DFT results

1. Mn_Ni substitutional defect at the coincidence-site interface of NiAl(110) and cubic (3C) SiC(111) with Si termination, most stable site, one solute atom per 1.16 nm², matched at 10:14 surface cells, rotated by 10.9°, SiC strained by 1.4% and -0.6%: r²SCAN (remark: an idealized interface, with no sites tried inside the SiC) Voronoi volume V$_V$ of solute Mn 13.5 Å3